First-principles data

Ti3TaN (titanium tantalum nitride) [C2/m, no. 12] by r2SCAN meta-GGA -> shear modulus μ 66.9 GPa, Young's modulus (Y) 178 GPa, Poisson coefficient 0.33, calculated density 7.66 g/cm^3, bulk modulus −V(∂P/∂V) 171 GPa, universal anisotropy index A^U 2.1
CaLaCu2Ga2 [P-3m1] by r2SCAN meta-GGA -> shear modulus μ 24.3 GPa, Young's modulus (Y) 64.2 GPa, Poisson coefficient 0.32, calculated density 5.71 g/cm^3, bulk modulus −V(∂P/∂V) 56.0 GPa, universal anisotropy index A^U 0.73
La-Al compound La5Al3 [I4/mcm, no. 140] by r2SCAN meta-GGA -> shear modulus μ 17.6 GPa, Young's modulus (Y) 45.8 GPa, Poisson coefficient 0.30, calculated density 5.29 g/cm^3, bulk modulus −V(∂P/∂V) 38.3 GPa, universal anisotropy index A^U 0.62
Ti6Mn5Si [Pmmn] by r2SCAN meta-GGA -> shear modulus μ 73.3 GPa, Young's modulus (Y) 183 GPa, Poisson coefficient 0.25, calculated density 5.95 g/cm^3, bulk modulus −V(∂P/∂V) 122 GPa, universal anisotropy index A^U 0.05
Mg2Rh4AlSi [P4/mmm] by r2SCAN meta-GGA -> shear modulus μ 103 GPa, Young's modulus (Y) 260 GPa, Poisson coefficient 0.27, calculated density 7.96 g/cm^3, bulk modulus −V(∂P/∂V) 187 GPa, universal anisotropy index A^U 0.03
Ti4Sn2CO [P-3m1] by r2SCAN meta-GGA -> shear modulus μ 74.5 GPa, Young's modulus (Y) 190 GPa, Poisson coefficient 0.27, calculated density 6.42 g/cm^3, bulk modulus −V(∂P/∂V) 140 GPa, universal anisotropy index A^U 0.23
trigonal SrGe2 by r2SCAN meta-GGA -> shear modulus μ 33.2 GPa, Young's modulus (Y) 82.3 GPa, Poisson coefficient 0.24, calculated density 5.08 g/cm^3, bulk modulus −V(∂P/∂V) 51.4 GPa, universal anisotropy index A^U 1.1
Fe(C4H4N8)(SCN)2·2H2O [P-1, no. 2] by r²SCAN+rVV10 -> shear modulus μ 15.9 GPa, Young's modulus (Y) 40.1 GPa, Poisson coefficient 0.26, calculated density 1.95 g/cm^3, bulk modulus −V(∂P/∂V) 15.0 GPa, universal anisotropy index A^U 12
Ir-Pd-Zn compound Ir2PdZn9 [P4/mmm, no. 123] by r2SCAN meta-GGA -> shear modulus μ 52.8 GPa, Young's modulus (Y) 142 GPa, Poisson coefficient 0.34, calculated density 10.9 g/cm^3, bulk modulus −V(∂P/∂V) 153 GPa, universal anisotropy index A^U 1.1
CrSnSe3 (chromium tin selenide) [R-3, no. 148] by r²SCAN+rVV10 -> shear modulus μ 18.3 GPa, Young's modulus (Y) 47.6 GPa, Poisson coefficient 0.30, calculated density 5.67 g/cm^3, bulk modulus −V(∂P/∂V) 31.9 GPa, universal anisotropy index A^U 5.4
Ca-Rh-Sn compound CaRh2Sn2 [P4/nmm, no. 129] by r2SCAN meta-GGA -> shear modulus μ 24.9 GPa, Young's modulus (Y) 69.3 GPa, Poisson coefficient 0.39, calculated density 7.54 g/cm^3, bulk modulus −V(∂P/∂V) 105 GPa, universal anisotropy index A^U 0.29
Pt8Ag [P-31m] by r2SCAN meta-GGA -> shear modulus μ 65.4 GPa, Young's modulus (Y) 180 GPa, Poisson coefficient 0.38, calculated density 19.9 g/cm^3, bulk modulus −V(∂P/∂V) 250 GPa, universal anisotropy index A^U 0.49
Mg2NiO3 [Immm] by r²SCAN+U -> shear modulus μ 126 GPa, Young's modulus (Y) 306 GPa, Poisson coefficient 0.22, calculated density 4.65 g/cm^3, bulk modulus −V(∂P/∂V) 180 GPa, universal anisotropy index A^U 0.02
Na2Cu4S3 (sodium copper sulfide) [C2/m, no. 12] by r2SCAN meta-GGA -> shear modulus μ 23.1 GPa, Young's modulus (Y) 60.8 GPa, Poisson coefficient 0.32, calculated density 4.48 g/cm^3, bulk modulus −V(∂P/∂V) 54.4 GPa, universal anisotropy index A^U 0.71 [lab value: density = 4.45 g/cm³ (Ag4K2S3 type, single crystal, directly measured density)]
YSc5In6 [Immm] by r2SCAN meta-GGA -> shear modulus μ 37.0 GPa, Young's modulus (Y) 94.1 GPa, Poisson coefficient 0.27, calculated density 6.03 g/cm^3, bulk modulus −V(∂P/∂V) 69.1 GPa, universal anisotropy index A^U 1.4
TmCu2Ge2 [I4/mmm] by r2SCAN meta-GGA -> shear modulus μ 60.5 GPa, Young's modulus (Y) 154 GPa, Poisson coefficient 0.28, calculated density 9.00 g/cm^3, bulk modulus −V(∂P/∂V) 114 GPa, universal anisotropy index A^U 0.08